Computed values

We ran LDA on the Sb_Bi defect in tetragonal BiAg₅Mg₄ (P4/mmm) (1/4 substitution) (remark: doubtful) and found that its density of states within about 0.4 eV of the Fermi level is 0.279 states/eV per atom.
When the V_Pt⁰ defect in tetragonal ZnCuPt₂ (I4/mmm) (32 atoms/cell) is calculated with GGA-PBEsol, the density of states within about 0.4 eV of the Fermi level is 0.443 states/eV per atom.
When a neutral W vacancy in Ta2WMo (Fm-3m) (32-atom cell) is calculated with r2SCAN+SOC, the density of states within about 0.4 eV of the Fermi level is 0.754 states/eV per atom.
We ran AM05 on the Ni_Ir⁰ defect in cubic Ni₄IrNb (F-43m) (24 atoms/cell) and found that its density of states within about 0.4 eV of the Fermi level is 1.120 states/eV per atom.
We ran BEEF-vdW on orthorhombic Zn₅AuCa₆ (Cmmm) and found that its density of states within about 0.4 eV of the Fermi level is 0.676 states/eV per atom.
When Cd substituting for Ti (next to 9 Pd and 5 Ti) in Ti3Pd5 (P4/mmm) (16.7% Cd) is calculated with EV93, the density of states within about 0.4 eV of the Fermi level is 0.704 states/eV per atom.
We ran r²SCAN on the V_Mn⁰ defect in tetragonal Cu₂Rh₅Mn (I4/mmm) (32 atoms/cell) and found that its density of states within about 0.4 eV of the Fermi level is 1.150 states/eV per atom, its spin polarisation near the Fermi level is 25.93 %, its net spin moment of the cell is 6.559 μB and its largest spin moment on one atom is 3.729 μB.
When the C_N defect in hexagonal ordered Hf₀.₅Zr₀.₅N (P-6m2) (25% C substitution) is calculated with optB88-vdW, the density of states within about 0.4 eV of the Fermi level is 0.258 states/eV per atom.
We ran GGA-PBEsol on the Ga_Pt defect in tetragonal Ni₉Pt₂Fe (P4/mmm) (1/8 substitution) and found that its density of states within about 0.4 eV of the Fermi level is 1.238 states/eV per atom, its spin polarisation near the Fermi level is -47.99 %, its net spin moment of the cell is 35.14 μB and its largest spin moment on one atom is 2.879 μB.
We ran r²SCAN on the Nb_Ti defect (next to 6 Ge, 4 Si, 2 Ti and 2 W) in monoclinic WTi₃Ge₄Si₄ (P2) (1/6 substitution) and found that its density of states within about 0.4 eV of the Fermi level is 0.378 states/eV per atom.
We ran HSE on the Lu_Cr defect in C11b AlCr₂ (I4/mmm) (1/18 substitution) and found that its density of states within about 0.4 eV of the Fermi level is 0.446 states/eV per atom.
When Na substituting for Ca (6-fold site) in Ca3Cu2 (P4/mbm) (1 in 18) is calculated with HISS, the density of states within about 0.4 eV of the Fermi level is 0.526 states/eV per atom.